DFT results

| compound | system | theory | remark | result |
|---|---|---|---|---|
| fluorinated monoclinic HfO2(-111), with 18.3 F per nm² | ligand transfer F* + HI → I* + HF, which hands I to a top Hf atom (originally bonded to 5 F and 3 O), 1.31 nm² cell | ωB97M-V//r²SCAN+rVV10 | r2SCAN+rVV10 missed its lab check on barriers; a lower path may exist; the starting site has a lower form; the surface is metastable, as it has a lower form | intrinsic activation energy (relative to the adsorbed reactant) 0.95 eV; transition-state energy relative to the separated reactants 0.54 eV; reverse barrier height referenced to the adsorbed products 0.34 eV; max_(i<j) (E_j − E_i) along the reaction path, including desorption 1.00 eV |
| CaF2(111) | ligand transfer F* + SiCl4 → Cl* + SiFCl3, which hands Cl to a top Ca atom (originally bonded to 7 F), surface unit cell of 1.52 nm² | rev-vdW-DF2//r²SCAN+rVV10 | r2SCAN+rVV10 missed its lab check on barriers; this method's largest rise lies between other states | intrinsic activation energy (relative to the adsorbed reactant) 0.39 eV; transition-state energy relative to the separated reactants 0.11 eV; reverse reaction barrier with an intermediate as the initial state 1.06 eV; max_(i<j) (E_j − E_i) along the reaction path, including desorption 0.49 eV |
| Si(100)-(2×1):H with one H per dimer atom | reaction Si-H* + SiH3Cl → Si-SiH3* + HCl, 1.18 nm² surface unit cell | optB88-vdW//r²SCAN+rVV10 | r2SCAN+rVV10 missed its lab check on barriers | E_a from the adsorbed state 1.76 eV; transition-state energy relative to the separated reactants 1.41 eV |
| clean (0001) surface of rhenium | etch step CCl4(g) → CCl3 (on 2 Re) + Cl (on 3 Re), where the CCl3 is held only through its Cl, with no bond from its C to the surface (CCl4 breaking its C-Cl bond), surface unit cell of 1.05 nm² | r²SCAN+rVV10 | not checked against measurements | intrinsic activation energy (relative to the adsorbed reactant) 0.06 eV; transition-state energy relative to the separated reactants -1.48 eV; highest overall barrier between any state and a later state on the energy profile 0.06 eV |
| α-cristobalite SiO2(101) with 4.9 F atoms per nm² | ligand transfer F* + In(CH3)3 → CH3* + InF(CH3)2, which hands CH3 to a top Si atom (originally bonded to 3 O and 1 F), surface unit cell of 1.63 nm² | r²SCAN+rVV10 | this method missed its lab check on barriers | intrinsic activation energy (relative to the adsorbed reactant) 0.86 eV; transition-state energy relative to the separated reactants 0.37 eV; reverse barrier height referenced to the adsorbed products 1.10 eV; max_(i<j) (E_j − E_i) along the reaction path, including desorption 0.86 eV |
| a-Si3N4 surface bearing 4.3 NH2 groups and 4.3 NH groups per nm² | reaction HfI4 → HfI3* + I*, 1.16 nm² surface unit cell | rev-vdW-DF2//r²SCAN+rVV10 | r2SCAN+rVV10 missed its lab check on barriers; includes a surface proton's move; its edge-sharing tetrahedra may be unusually reactive; one patch of a glass that a learned potential made; the saddle may be that of another motion; the slab has a lower form | E_a from the adsorbed state 1.66 eV |
| hydroxylated ZrO2 (monoclinic) (-111), 4.5 bridging OH/nm^2 | reaction O-Hf(C5H5)(NMe2)2* + H2O → O-Hf(C5H5)(NMe2)(OH)* + HNMe2 (co-reactant's ligand exchange; following O-H* + HfCp(NMe2)3 → O-Hf(C5H5)(NMe2)2* + HNMe2; the grafted Hf is bonded to two O of the surface), surface cell area 1.33 nm² | rev-vdW-DF2//r²SCAN+rVV10 | r2SCAN+rVV10 missed its lab check on barriers; a higher saddle may lie on the way; the barrier may be largely the molecule's release from another site | activation barrier from the adsorbed state 0.80 eV; transition-state energy relative to the separated reactants -0.30 eV; E_b,rev referenced to the adsorbed products 1.03 eV; ΔE‡_overall, largest rise from any state to a subsequent one, desorption step included 0.86 eV |
| bare Mo(110) | reaction BH3 → BH2* + H* (dissociative adsorption), 1.12 nm² cell | r²SCAN+rVV10 | this method missed its lab check on barriers | activation barrier from the adsorbed state 0.35 eV; transition-state energy relative to the separated reactants -2.83 eV; reverse reaction barrier 0.34 eV |